First-principles data

formula, symmetry, case, method, result
Al₂NP, P4̄m2, "O substituting for N, on 1 of 8 sublattice sites", SCAN+rVV10, density of states within about 0.4 eV of the Fermi energy 0.059 states/eV per atom
C₃GaNb₄, P6₃/mmc, "P substituting for C (site 1 of 2), with 4.17% phosphorus", DFT-PBEsol, density of states within about 0.4 eV of the Fermi energy 0.314 states/eV per atom
NTaTi₃, Pm3̄m, "C substituting for N, on 1 of 8 sublattice sites", r2SCAN+SOC, density of states within about 0.4 eV of the Fermi energy 0.619 states/eV per atom
Au₃SrZn₂, P6/mmm, "Ga substituting for Zn, on 1 of 12 sublattice sites", WC, density of states within about 0.4 eV of the Fermi energy 0.385 states/eV per atom
TiNi2Si3, I4/mmm, -, DFT-PBEsol, density of states within about 0.4 eV of the Fermi energy 0.448 states/eV per atom; Hill-averaged shear modulus G_H 85.92 GPa; polycrystalline Young's modulus (Hill) 220.6 GPa; elastic stiffness c11 267.1 GPa; elastic stiffness c12 89.22 GPa; elastic stiffness c13 126.3 GPa
Co₉YZr₂, R3m, -, DFT-PBEsol, density of states within about 0.4 eV of the Fermi energy 1.360 states/eV per atom; spin polarization near the Fermi level -41.96 %; max. atomic spin moment m_s 1.188 μB
CaGa₂Sn, P4/mmm, -, rSCAN, density of states within about 0.4 eV of the Fermi energy 0.444 states/eV per atom
La7YCo3, P3, "neutral Co vacancy, 33-atom cell", DFT-PBEsol, density of states within about 0.4 eV of the Fermi energy 1.251 states/eV per atom
purple plague (Al₂Au), Fm3̄m, "As substituting for Al, on 1 of 16 sublattice sites", DFT-PBEsol, density of states within about 0.4 eV of the Fermi energy 0.286 states/eV per atom
Mg2PdAu3Zn10, Cm, -, DFT-HSE06, density of states within about 0.4 eV of the Fermi energy 0.254 states/eV per atom
Sc₄ZnZr, P4/mmm, "Au substituting for Zn, on 1 of 4 sublattice sites", DFT-r2SCAN, density of states within about 0.4 eV of the Fermi energy 1.237 states/eV per atom
cubic perovskite SrFeO3, Pm-3m, "Sc substituting for Fe, 1 in 7", DFT-HSE06, density of states within about 0.4 eV of the Fermi energy 0.069 states/eV per atom; spin polarization near the Fermi level 60.03 %; total magnetic moment per cell 23 μB; max. atomic spin moment m_s 3.403 μB